Calculated properties

1. GaAl$_{3}$As$_{4}$ (P$\bar{3}$m1), -3.6% biaxial strain parallel to (11$\bar{2}$0): GFN1-xTB (tight binding) (remark: doubtful: it relaxed to a cell whose proportions differ from the given one's by over 8%) E$_{strained}$ − E$_{unstrained}$ 16.25 meV per atom, half-trace of the in-plane stress tensor (compression negative) -3.716 GPa
2. filled skutterudite NaFe$_{4}$Sb$_{12}$, +4.5% biaxial strain parallel to (001), zero out-of-plane strain: SevenNet-l3i5 (machine-learned potential) E$_{strained}$ − E$_{unstrained}$ 45.17 meV per atom, half-trace of the in-plane stress tensor (compression negative) 6.157 GPa
3. Sc2InN3 (P-3m1), +2% uniaxial strain along [0001], other dimensions held: CHGNet 0.3.0+D3(BJ) (machine-learned potential) E$_{strained}$ − E$_{unstrained}$ 2.692 meV per atom, axial stress under uniaxial loading (tensile positive) 3.889 GPa
4. Sr$_{2}$H$_{2}$ClBr (P4mm), shear strain of +6.75% between the [110] and [001] directions: PBEsol E$_{strained}$ − E$_{unstrained}$ 7.379 meV per atom, τ$_{shear}$ 1.794 GPa
5. ScTiN$_{2}$ (Pmmn), uniaxial strain ∥ [010]: -1%: PET-MAD-S 1.6 (machine-learned potential) E$_{strained}$ − E$_{unstrained}$ 1.691 meV per atom, axial stress under uniaxial loading (tensile positive) -5.102 GPa
6. Ta$_{2}$Nb$_{4}$C$_{3}$ (P$\bar{3}$m1), uniaxial strain ∥ [1$\bar{1}$00]: +1.5%: PBE E$_{strained}$ − E$_{unstrained}$ 3.285 meV per atom, axial stress under uniaxial loading (tensile positive) 4.758 GPa
7. WMoS$_{3}$Se, atomically thin sheet, uniaxial strain ε$_{yy}$ = -1.6%, y in-plane and ⊥ shortest lattice vector: GFN1-xTB (tight binding) E$_{strained}$ − E$_{unstrained}$ 2.393 meV per atom, uniaxial membrane stress (negative in compression) -1.596 N/m
8. Ta$_{2}$O$_{5}$ (ditantalum pentoxide) (Cmmm), uniaxial strain ∥ [100]: +4.5%: SevenNet-0 (machine-learned potential) E$_{strained}$ − E$_{unstrained}$ 20.20 meV per atom, axial stress under uniaxial loading (tensile positive) 10.21 GPa
9. K$_{4}$SrSe$_{2}$F$_{2}$ (P4/mmm), +2.4% [001] uniaxial strain, lateral dimensions fixed: PBE+D3(BJ) E$_{strained}$ − E$_{unstrained}$ -0.034 meV per atom, axial stress under uniaxial loading (tensile positive) 0.085 GPa
10. Ti$_{8}$CN$_{7}$ (Cmmm), +3% biaxial strain parallel to (001): PET-OMat-S (machine-learned potential) E$_{strained}$ − E$_{unstrained}$ 28.43 meV per atom, half-trace of the in-plane stress tensor (compression negative) 14.52 GPa
11. CsSn2Cl5 (I4/mcm), +2% biaxial strain in the (001) plane: PBE E$_{strained}$ − E$_{unstrained}$ 1.511 meV per atom, half-trace of the in-plane stress tensor (compression negative) 0.437 GPa
12. GeSi$_{2}$O$_{6}$ (C222), +2% [001] uniaxial strain, lateral dimensions fixed: LDA E$_{strained}$ − E$_{unstrained}$ 2.516 meV per atom, axial stress under uniaxial loading (tensile positive) 3.416 GPa
13. SnGeO$_{4}$ (P2/c), -1.2% biaxial strain parallel to (100): rigid-ion Morse (force field) E$_{strained}$ − E$_{unstrained}$ 3.982 meV per atom, half-trace of the in-plane stress tensor (compression negative) -5.140 GPa
14. Sr2NbTiO6 (P4/mmm), +3% biaxial strain in the (100) plane: PET-OMAD-S (machine-learned potential) E$_{strained}$ − E$_{unstrained}$ 24.91 meV per atom, half-trace of the in-plane stress tensor (compression negative) 10.08 GPa
15. In$_{2}$GaAlN$_{4}$ (Cm), +1% biaxial strain parallel to (001): SevenNet-l3i5 (machine-learned potential) E$_{strained}$ − E$_{unstrained}$ 2.050 meV per atom, half-trace of the in-plane stress tensor (compression negative) 2.419 GPa
16. SnSiO4 (Cmmm), -1% biaxial strain in the (001) plane: LDA E$_{strained}$ − E$_{unstrained}$ 2.738 meV per atom, half-trace of the in-plane stress tensor (compression negative) -4.644 GPa